Formula, Symmetry, Theory, Result
MnRh2Pt, "P4/mmm, no. 123", r2SCAN meta-GGA, largest on-site spin moment (sphere-integrated) 3.88 μ_B
Cr3FeRh4, "I4/mmm, no. 139", r2SCAN meta-GGA, largest on-site spin moment (sphere-integrated) 3.21 μ_B
SrMg2NiF8, "Cmmm, no. 65", r2SCAN+U, largest on-site spin moment (sphere-integrated) 1.76 μ_B
CuRuTaO6, Pc, r2SCAN+U, largest on-site spin moment (sphere-integrated) 1.45 μ_B; E(best non-AM order) − E(best AM order) -8.5 meV per magnetic atom
MoFe4Pt5, "P4/mmm, no. 123", r2SCAN meta-GGA, largest on-site spin moment (sphere-integrated) 3.29 μ_B
HfNbV, "Imma, no. 74", r2SCAN meta-GGA, largest on-site spin moment (sphere-integrated) 1.25 μ_B; E(best non-AM order) − E(best AM order) -2.4 meV per magnetic atom
TlMnInBr6, "P-31c, no. 163", r2SCAN+U+rVV10, largest on-site spin moment (sphere-integrated) 4.56 μ_B
MoMnCo6, "Pmm2, no. 25", r2SCAN meta-GGA, largest on-site spin moment (sphere-integrated) 3.32 μ_B